Crystal  System  Method  WBO(W–O, ligand phenolic)  Wiberg bond order of the W–O bond to the ligand's carbonyl group  Lowest W–oxo Wiberg bond index  Largest Wiberg bond order between W and an oxo ligand  Wiberg bond index (WBI) between W and the hydroxo ligand
aqueous-phase [WO₂(C₆H₅O₃)(OH)₂]−  distorted octahedral, singlet, ligand bound by 1 carbonyl O and 1 phenolic O; ligand, in any protonation state: maltolate  ωB97M-V/SMD//B3LYP-D4 with no outer waters  0.41  0.23  1.57  1.60  0.69